{"compound": "porous low-k organosilicate glass (SiCOH) with two methyl groups per three Si atoms (simulated as Si27C18O45H54)", "system": "reaction Si-O + HBr → Si-Br + H-O of one molecule with one Si-O bond, attack on Si bonded to 4 O, cleaving one typical 1.61 Å bond to O that bridges 2 Si at 143°", "method": "PBE0-D3(BJ) on r2SCAN+rVV10 geometries", "remark": "barely checked against measurements; the glass is a bond-switching model; probably about 0.2 eV too low, to judge by coupled cluster on molecules; the highest of 2 saddles", "energy of the transition state with respect to the separated reactants (free molecule and glass) [eV]": 1.24, "E_act with respect to the molecule's most favorable state next to the bond [eV]": 1.65}
{"compound": "substitutional Mn on Ni sites at the Σ3 (112)[1-10] STGB in CsCl-structured NiAl", "system": "with 2.49 solute atoms per square nanometre", "method": "PBEsol + Landauer transport", "remark": "the same calculation in r2SCAN missed its lab check on pure metals' clean boundaries; what a magnetic solute adds depends strongly on the functional; may not be converged", "solute-induced increase in specific grain boundary resistance [fΩ m²]": 0.219, "specific resistance [fΩ m²]": 0.500, "average probability of electron reflection [%]": 34.4, "Landauer conductance per unit area [×10¹⁵ S/m²]": 0.6891}
{"compound": "capture of a free electron by vapor-phase InH(OH)2 with dissociation to InH(OH)⁻ + OH", "method": "ωB97M-V//ωB97X-D3(BJ)", "remark": "not checked against measurements", "reaction threshold energy from thermochemistry at 0 K [eV]": 2.03}
{"compound": "bare W(110) surface", "system": "acetic acid adsorbed, slab cell with a surface area of 1.13 nm²", "method": "r2SCAN+rVV10", "remark": "the adsorbed molecule has a nearly broken bond", "shift in the slab cell's dipole moment caused by adsorption (positive end towards vacuum counted as positive) [e Å]": 0.40, "ΔWF upon adsorption [eV]": -0.66, "zero-point correction to the adsorption energy, ΔE_ZPE [eV]": -0.01, "harmonic entropy change of adsorption, ΔS_ads(250 °C, 1 bar) [J/(mol K)]": -204}
{"compound": "unsupported (-111) nanosheet comprising 6 cationic layers of m-HfO2 (P21/c)", "system": "bare, doped with 1 Y for Hf and 1 interstitial H per 44 Å² cell, dopants in the middle layers", "method": "r2SCAN+rVV10", "remark": "not checked against measurements", "average effective coordination number of Y": 6.7, "average Y bond length [Å]": 2.247, "average Bader charge of Y [e]": 2.23, "shortest interatomic distance between Y and H [Å]": 2.69, "average bond vector change in regions remote from the dopants [Å]": 0.01}
{"compound": "isolated neutral Ar–Tl diatomic system", "system": "lowest state found, referenced to the free atoms", "method": "scalar-relativistic LDA", "remark": "not checked against measurements; lacks spin-orbit coupling, which matters here", "energy relative to the separated atoms at R = 2.8 Å [eV]": 0.007, "energy relative to the separated atoms at R = 3 Å [eV]": -0.077, "energy relative to the separated atoms at R = 3.25 Å [eV]": -0.098}
{"compound": "titanium nitride TiN", "space_group": "Fm-3m", "system": "dissolved Fe, chemical potentials bounded by the elemental phases or spontaneous vacancy formation, competing compounds not considered", "method": "PBEsol on r2SCAN geometries", "remark": "not checked against measurements", "equilibrium Ea for interstitial diffusion from the ground-state site, Ti-rich [eV]": 4.16, "equilibrium Ea for interstitial diffusion from the ground-state site, N-rich [eV]": 6.70}
{"compound": "Si0.5Ge0.5(100)-(2×1), with one H on each dimer atom versus amorphous SiO2 with 4.1 OH per nm²", "system": "initial uptake of methylsilane with no inhibitor, precursor partial pressure 10 Pa", "method": "transition-state theory on HSE06-D3(BJ)//r2SCAN+rVV10 (no better than guessing on published processes)", "remark": "r2SCAN+rVV10 missed its lab check on sticking probabilities; first steps on ideal surfaces, not a film's selectivity; one patch of a glass that a learned potential made; the slab has a lower form; this approach missed its lab check on selectivity", "log10 of the uptake rate on H-terminated SiGe over that on SiO2 (400 °C)": -3.4, "log10 of the uptake rate on H-terminated SiGe over that on SiO2 (500 °C)": -2.8, "log10 of the uptake rate on H-terminated SiGe over that on SiO2 (600 °C)": -2.2}
{"compound": "low-density amorphous InGaZnO4 (mass density 5.24 g/cm³) containing an O_i defect", "system": "site whose relaxed geometry at charge 0 is a peroxide anion, cation neighbors In at 2.14 and 2.15 Å for one O, Zn at 2.04 Å and In at 2.28 Å for its partner", "method": "DD-PBE0", "remark": "a learned potential made the glass; not checked against measurements, and a related check on crystals missed; a single hole may be bound too weakly; one site in one model; includes a lasting rearrangement of the glass", "(-/2-) double acceptor level below the conduction band [eV]": 2.25, "(-/2-) double acceptor level above the valence band [eV]": 1.47}
{"compound": "amorphous In-Ga-Zn oxide (In:Ga:Zn = 10:1:1)", "system": "In atom (bonded to 6 O at 2.12 to 2.20 Å), defect-free, quenched sample 1", "method": "LAK on r2SCAN geometries", "remark": "such values missed their lab check, which had only other elements; a learned potential made the glass", "¹¹⁵In quadrupole coupling C_Q (eQV_zz/h) [MHz]": 109}
{"compound": "baddeleyite-type HfO2", "system": "interstitial H (H_i), overall spin moment 1 μB when the defect charge is 0, 0 μB when it is -1", "method": "HISS", "remark": "one charge is never the lowest (negative U); one vibration describes it poorly; such barriers missed their lab check, and real ones can be far lower", "classical thermal barrier for electron capture from the 1D configuration-coordinate model, starting charge state 0 [eV]": 0.26, "Marcus barrier for conduction-band electron capture by the 0 charge state [eV]": 0.21}
{"compound": "aqueous oxidation of the Si-Si bond of SiF-Si under the dimer of a nine-atom cage cut from Si(100) and capped with H (a cluster model of silicon) by HO2⁻", "system": "reactants plus 3 explicit H2O, etchant conc. 1 M, multistep oxidative route", "method": "ωB97M-V/SMD//B3LYP-D4", "remark": "this method missed its lab check; the change with temperature is unreliable", "free energy of activation ΔG_act (80 °C, max. rise from reactants or any prior minimum) [kJ/mol]": 30.3, "log10 of the per-bond transition state theory rate in s⁻¹ at 80 °C in 1 M etchant": 8.4}
{"compound": "amorphous Al2O3 with 7.2 OH per nm²", "system": "reaction O-H* + Ti(NMe2)4 → O-Ti(NMe2)3* + HNMe2 (Ti(NMe2)4 = tetrakis(dimethylamido)titanium), 1.11 nm² cell", "method": "rev-vdW-DF2//r2SCAN+rVV10", "remark": "not checked against measurements; one patch of a glass that a learned potential made; other bonds change too; the gaseous product is hardly bound there; the slab has a lower form", "reaction energy from the separated reactants to the adsorbed products [eV]": -1.21}
{"compound": "Hf replacing a host Nb atom at the 180° domain wall lying in the (11-20) plane of ferroelectric LiNbO3 (R3c)", "system": "Y wall, defect charge -1, fractional position (0.5, 0.5, 0.5) in the non-polar parent's rhombohedral cell, areal density one defect per 82 Å²", "method": "LDA on r2SCAN+rVV10 geometries", "remark": "not checked against measurements", "activation energy for motion of an equal area of pristine domain wall [eV]": 0.141}
{"compound": "Si-terminated CoSi2(111) slab with one As atom substituted for Si in its uppermost atomic plane", "method": "RPBE on rescaled rev-vdW-DF2 geometries", "remark": "the same calculation in rev-vdW-DF2 missed its lab check on pure metals; the thin clean slab is slightly more stable with its upper planes slid", "substitutional impurity formation energy (μ_As set by gaseous AsH3 minus 3/2 H2, μ_Si by bulk solid Si) [eV]": -0.91, "energy of segregation from the corresponding site 6.1 Å deep to this site (negative if favorable) [eV]": -1.36}
{"compound": "silanol-terminated SiO2 (α-cristobalite, (101) face) with 4.9 single ≡Si–OH sites per nm²", "system": "Zr atom (in C4H13N2OZr; bonded to 2 N and O, and to 2 O of the surface) of the adsorbed product of the step O-Zr(NMe2)3* + H2O → O-Zr(NMe2)2(OH)* + HNMe2 (earlier: Zr(NMe2)4 binds at O-H and loses NMe2 as HNMe2), adsorbed at an areal density of 0.61/nm²", "method": "PBEsol ΔSCF on r2SCAN+rVV10 geometries", "remark": "its lab check passed, but had no case like this; its calibration, in a metal, may not carry over; the product may have lower forms; less sure for a transition metal in a compound", "Zr 3d5/2 core-electron binding energy (CEBE) from the adsorbate-free substrate's vacuum level on a scale anchored to one measured line [eV]": 186.72}